## initially bare (10-10) surface of AlN after replacing 1.1 N per nm² with 3 Cl each, reaction N(surface) + 3/2 Cl2(g) → 3 Cl(surface) + 1/2 N2(g), surface unit cell of 0.93 nm²
rev-vdW-DF2//r²SCAN+rVV10 results
remark: not checked against measurements
average reaction energy from zero to this coverage: -6.73 eV

## Si(100)-(2×1):Cl (one Cl on each dimer atom) with 1.7 Cl per nm² replaced by F, reaction Cl(surface) + HF(g) → F(surface) + HCl(g), surface unit cell of 1.18 nm²
r²SCAN+rVV10 results
remark: this method missed its lab check on metals
average reaction energy from zero to this coverage: -0.18 eV
mean reaction energy between 0.8 nm⁻² and this coverage: -0.18 eV

## rearranged bare (0001) surface of β-Si3N4 after fluorine replaces 4.0 nitrogen atoms per square nanometer in a ratio of 3 F to one N, reaction N(surface) + 3/2 F2(g) → 3 F(surface) + 1/2 N2(g), surface unit cell of 1.50 nm²
HSE06//r²SCAN+rVV10 results
remark: not checked against measurements; a rebuilt layer, which a real surface needn't reach; its edge-sharing tetrahedra may be unusually reactive
average reaction energy from zero to this coverage: -13.86 eV

## α-cristobalite SiO2(101) with 4.9 F per nm², after replacing 1.2 O per nm² by 2 F each, reaction O(surface) + F2(g) → 2 F(surface) + 1/2 O2(g), 1.63 nm² cell
HSE06//r²SCAN+rVV10 results
remark: not checked against measurements
average reaction energy from zero to this coverage: -3.90 eV

## Ru(0001) slab, initially bare, with Cl surface coverage of 5.3 atoms per square nanometre, reaction 1/2 Cl2(g) → Cl(surface), surface unit cell of 0.76 nm²
RPBE//r²SCAN+rVV10 results
remark: r2SCAN+rVV10 missed its lab check
average reaction energy from zero to this coverage: -2.05 eV
mean reaction energy between 4.0 nm⁻² and this coverage: -2.12 eV

## Cu(111) slab, initially bare, with Br surface coverage of 1.5 atoms per square nanometre, reaction 1/2 Br2(g) → Br(surface), surface unit cell of 0.66 nm²
RPBE//r²SCAN+rVV10 results
remark: r2SCAN+rVV10 missed its lab check
average reaction energy from zero to this coverage: -1.32 eV

## O adsorbed on clean RuAl(110), coverage 8.0 nm⁻², reaction O(g) → O(surface), surface unit cell of 1.00 nm²
rev-vdW-DF2//r²SCAN+rVV10 results
remark: r2SCAN+rVV10 missed its lab check; a rebuilt layer, which a real surface needn't reach; r2SCAN+rVV10's magnetism here may be an artefact
average reaction energy from zero to this coverage: -6.75 eV

## initially clean anatase TiO2(101) after substitution of 7.8 O atoms per nm², each by 2 F, reaction O(surface) + F2(g) → 2 F(surface) + 1/2 O2(g), surface unit cell of 1.16 nm²
HSE06//r²SCAN+rVV10 results
remark: not checked against measurements; a rebuilt layer, which a real surface needn't reach
average reaction energy from zero to this coverage: -4.29 eV